| Crystal | Symmetry | Case | Functional | Remark | Result |
|---|---|---|---|---|---|
| Au2CuAl | I-4m2 | - | EAM (force field) | doubtful: it relaxed to a cell whose proportions differ from the given one's by over 8% | modulus of rigidity (Hill average) 36.39 GPa; polycrystalline Young's modulus (Hill) 99.88 GPa; elastic constant C11 156.8 GPa; elastic constant C12 115.7 GPa; elastic constant C13 116.8 GPa; elastic constant C33 162.8 GPa |
| ScCu | Pm-3m | on the lattice of ScAu | SCAN | doubtful | modulus of rigidity (Hill average) 38.76 GPa; VRH Poisson's ratio 0.230; aggregate compressional wave velocity V_P 4.825 km s⁻¹; v_t (polycrystal) 2.856 km s⁻¹; Debye temperature from elastic wave velocities 353.2 K |